[r²SCAN] Zr₂CCl₂ [P-3m1]: formation enthalpy = -1.74 eV atom⁻¹
[r²SCAN] BiSbO₃ [Pna2₁]: D_calc = 7.09 g cm⁻³, energy of cohesion = 4.03 eV atom⁻¹
[HSE06] Cu₃Ga₇Al₄N₄H₁₂Te₂Se₁₆ [C2]: calculated band gap Eg = 1.25 eV
[HSE06+D3] DyTlSe₂ [R-3m] (remark: 4f levels left out): calculated min. direct gap = 2.50 eV, calculated band gap with SOC = 1.50 eV
[r²SCAN] CuPd₂Hf [I4/mmm]: shear modulus G = 68 GPa, modulus of elasticity = 181 GPa
[r²SCAN] TiGe₂O₆ [Pbcn], (111) facet: surface energy per unit area = 1.36 J m⁻²
[PBEsol] Sc₂CsOTe₂ [P4/mmm]: magnetic moment per atom = 0.00 μB/atom
[HSE06] C₃O₆BCl₃ [R3]: calculated band gap Eg = 6.29 eV